With DFT (r2SCAN), we obtain for HfNi6Sb (hafnium nickel antimonide) (space group P4/mmm) a density of states within about 0.2 eV of the Fermi energy of 0.460 states/eV per atom.
Calculations on Ta3BC3 (space group Imm2) with DFT (r2SCAN) yield a density of states within about 0.2 eV of the Fermi energy of 0.294 states/eV per atom.